DFT results

compound	symmetry	functional	mean E_vac for a set of vacancies [eV]
hexagonal Mn3Sn	-	r²SCAN	0.79
MgPt2Ge	Cmcm, No. 63	r²SCAN	1.06